Simulation summary

KCdGeAs₂ (P1̄) was studied in r2SCAN+rVV10, where its density equals 4.79 g/cm³, its energy above competing phases equals -23 meV/atom and its cohesive energy equals 2.88 eV/atom.
Within r2SCAN, HgNO₃ (P2₁) is found to have a density of 5.65 g/cm³, an energy above competing phases of 15 meV/atom and a cohesive energy of 3.09 eV/atom.
Within r2SCAN+U, monoclinic NaNiO₂ is found to have a density of 4.80 g/cm³ and an energy above competing phases of -28 meV/atom. Experiment gives it a density of 4.72 g/cm³ (monoclinic low-temperature form).
Within r2SCAN+rVV10, Y₂SnI₂ (R3̄m) is found to have a density of 5.22 g/cm³, an energy above competing phases of -27 meV/atom and a cohesive energy of 4.33 eV/atom.
Within r2SCAN, antiperovskite Sr3SnO (Pm-3m) is found to have a density of 4.84 g/cm³, an energy above competing phases of -56 meV/atom and a cohesive energy of 3.99 eV/atom. As measured, Sr3SnO (Pm-3m) has a density of 4.78 g/cm³ (perovskite type).
Zr6Pd7Ga16 (Fm-3m) was studied in r2SCAN, where its density equals 8.37 g/cm³, its energy above competing phases equals 50 meV/atom, its cohesive energy equals 4.36 eV/atom and its states at Fermi level equals 0.34 per eV per atom.
Ti₄P₃ (I4̄3d) was studied in r2SCAN, where its density equals 4.64 g/cm³, its energy above competing phases equals 39 meV/atom, its cohesive energy equals 5.37 eV/atom and its states at Fermi level equals 0.62 per eV per atom. Measurements on it find a density of 4.615 g/cm³ (X-ray).
AsS₂ (C2/m) was studied in optB86b-vdW, where its density equals 3.62 g/cm³ and its energy above competing phases equals 20 meV/atom.
Cu₂SeCl (I4̄2d) was studied in r2SCAN, where its density equals 4.98 g/cm³, its energy above competing phases equals 44 meV/atom, its cohesive energy equals 3.27 eV/atom and its states at Fermi level equals 0.92 per eV per atom.
BaSeO₃ (P2₁/m) was studied in r2SCAN, where its density equals 5.01 g/cm³, its energy above competing phases equals -145 meV/atom and its cohesive energy equals 4.67 eV/atom.
CsSb₂F₇ (C2/c) was studied in r2SCAN, where its density equals 4.62 g/cm³, its energy above competing phases equals -9 meV/atom and its cohesive energy equals 3.85 eV/atom.
LiAu6Zn2 (P42/mnm) was studied in r2SCAN, where its density equals 15.22 g/cm³, its energy above competing phases equals 9 meV/atom, its cohesive energy equals 3.05 eV/atom and its states at Fermi level equals 0.25 per eV per atom.
Te2O5 (P21) was studied in r2SCAN, where its density equals 5.58 g/cm³, its energy above competing phases equals -7 meV/atom and its cohesive energy equals 3.68 eV/atom. In experiments on Te2O5 (P21), the density is 5.69 g/cm³.
Within OFR2, L12 Pd₃Au is found to have a density of 14.06 g/cm³ and a states at Fermi level of 1.41 per eV per atom.
VFe (Pm-3m) was studied in r2SCAN, where its density equals 7.01 g/cm³, its energy above competing phases equals 55 meV/atom, its cohesive energy equals 4.72 eV/atom and its states at Fermi level equals 0.81 per eV per atom.
Within r2SCAN, LaRhGeO (P4/nmm) is found to have a density of 7.41 g/cm³, an energy above competing phases of -47 meV/atom, a cohesive energy of 6.10 eV/atom and a states at Fermi level of 0.26 per eV per atom.
ThZr₃N (Pmn2₁) was studied in r2SCAN, where its density equals 8.03 g/cm³, its energy above competing phases equals 120 meV/atom, its cohesive energy equals 6.27 eV/atom and its states at Fermi level equals 0.73 per eV per atom.
Within r2SCAN+rVV10, Co₆C₁₃O₁₂S₂ (Cc) is found to have a density of 2.55 g/cm³, an energy above competing phases of 365 meV/atom and a cohesive energy of 5.73 eV/atom.
CaLaMnNbO₆ (Pc) was studied in r2SCAN+U, where its density equals 5.48 g/cm³ and its energy above competing phases equals -14 meV/atom.
La₅IrSe₄ (I4/m) was studied in r2SCAN, where its density equals 6.96 g/cm³, its energy above competing phases equals 10 meV/atom, its cohesive energy equals 5.66 eV/atom and its states at Fermi level equals 0.88 per eV per atom.
orthorhombic BiSbSe₃ was studied in r2SCAN+rVV10, where its density equals 6.64 g/cm³, its energy above competing phases equals 10 meV/atom and its cohesive energy equals 3.03 eV/atom.
Hf₉W₄Fe (P6₃/mmc) was studied in r2SCAN, where its density equals 14.46 g/cm³, its energy above competing phases equals 45 meV/atom, its cohesive energy equals 6.75 eV/atom and its states at Fermi level equals 0.93 per eV per atom.
NaGdBr₄ (P2/c) was studied in r2SCAN+rVV10, where its density equals 4.33 g/cm³, its energy above competing phases equals 27 meV/atom and its cohesive energy equals 3.88 eV/atom.
Within r2SCAN+rVV10, Ga2MoO6 (P42/mnm) is found to have a density of 5.97 g/cm³, an energy above competing phases of 53 meV/atom and a cohesive energy of 5.31 eV/atom.
Within r2SCAN, KNb₆S₈ (P3̄) is found to have a density of 5.12 g/cm³, an energy above competing phases of -61 meV/atom, a cohesive energy of 5.56 eV/atom and a states at Fermi level of 0.14 per eV per atom.
Within r2SCAN, Zr₃Ga (Pm3̄m) is found to have a density of 6.96 g/cm³, a cohesive energy of 5.33 eV/atom and a states at Fermi level of 0.64 per eV per atom.
Within r2SCAN, Sc₂ZrCo (Cmcm) is found to have a density of 4.95 g/cm³, an energy above competing phases of 52 meV/atom, a cohesive energy of 4.74 eV/atom and a states at Fermi level of 0.81 per eV per atom.
Sc (Fm3̄m) was studied in r2SCAN+rVV10, where its density equals 2.95 g/cm³, its cohesive energy equals 4.14 eV/atom and its states at Fermi level equals 0.964 per eV per atom. As measured, Sc (P63/mmc) has a density of 3 g/cm³ (298 K) and a cohesive energy of 3.9 eV per atom (0 K).
Within r2SCAN, AgZr₂₃N₁₂ (Pmm2) (non-spin-polarized) is found to have a density of 6.78 g/cm³, a cohesive energy of 6.59 eV/atom and a states at Fermi level of 0.42 per eV per atom.
GeAs₄Se₄ (P3̄m1) was studied in r2SCAN+rVV10, where its density equals 5.60 g/cm³, its energy above competing phases equals 70 meV/atom, its cohesive energy equals 3.09 eV/atom and its states at Fermi level equals 0.02 per eV per atom.
Within r2SCAN, LiMgPdSn-type MnFeCoGa is found to have a density of 8.20 g/cm³, an energy above competing phases of 161 meV/atom, a cohesive energy of 3.94 eV/atom and a states at Fermi level of 0.44 per eV per atom.
Within r2SCAN+U, Bi2NiMnO6 (P21/c) is found to have a density of 8.99 g/cm³ and an energy above competing phases of 19 meV/atom.